Calculated properties

At the r²SCAN with semicore states level, an O atom (bonded to 2 In and 1 Zn at 1.91 to 2.10 Å) in amorphous In-Zn-O with In:Zn = 1:1 (no defects, quench #4) (remark: such values missed their lab check; a learned potential made the glass) shows a ¹⁷O C_Q of 3.94 MHz. According to HSE06 (partly with r²SCAN force constants) + T-matrix and Boltzmann transport, Mg_C in diamond (carbon) (N_defect = 1e20 cm^-3, charge state -2, free-carrier scattering omitted) (remark: the same calculation in r2SCAN missed its lab check on dopants that give free carriers; from a small supercell, whose images affect the defect strongly) has a lattice thermal conductivity at 300 K with defect scattering from the mass difference only of 1380 W/mK and a κL (300 K, defect IFC perturbation only) of 807 W/mK. At the r²SCAN + T-matrix and Boltzmann transport level, La on Mg's site in MgO in Fm-3m (charge +1, no free-carrier scattering, 1e20 defects/cm³) (remark: this method missed its lab check on dopants that give free carriers; the defect's scattering is probably a little low) shows a drop in κ_lat at T = 300 K of 37 % and an increase in inverse thermal conductivity at 300 K of 11 m K/kW. At the transition-state theory on optB88-vdW//r²SCAN+rVV10 (no better than guessing on published processes) level, the initial uptake of bis(ethylcyclopentadienyl)ruthenium after the inhibitor butylamine (100 Pa; a layer with a one-molecule gap in each cell wherever it stays) on bare Ru(0001) versus amorphous Si3N4 with 4.3 NH2 and 4.3 NH per nm² (precursor at 10 Pa) (remark: r2SCAN+rVV10 missed its lab check on sticking probabilities; first steps on ideal surfaces, not a film's selectivity; one patch of a glass that a learned potential made; the slab has a lower form; this approach missed its lab check on selectivity; uptake on Ru(0001) may be too high; uptake on Si3N4 is rough) shows a log10 of the ratio of the uptake rate on Ru(0001) to that on Si3N4 at 250 °C of 17.7 and a log10 of the ratio of the uptake rate on Ru(0001) to that on Si3N4 at 350 °C of 15.5.